Calculated properties

ZrTiSe4 in No. 10 | PET-MAD-S 1.6 (machine-learned potential) (remark: doubtful: it includes the strain energy of another functional's geometry) | energy of mixing from TiSe2 and ZrSe2 in the P-3m1 structure 24.09 meV/atom